{"formula": "Al2SiS", "sg": "I-42d, No. 122", "xc": "HSE06 + SOC", "undoped conductivity σ along lattice vector a divided by scattering time τ at 900 K [×10¹⁸ per Ω m s]": 0.00025, "undoped electrical conductivity over relaxation time along the c axis at 900 K [×10¹⁸ per Ω m s]": 0.00028}